Simulation summary

* trigonal Ca3PtGa3Sn2 (P31m), In atom occupying a Sn lattice site, on 1 of 6 sublattice sites: r²SCAN+D3(BJ)-ATM density of states within about 0.4 eV of the Fermi level 0.386 states/eV per atom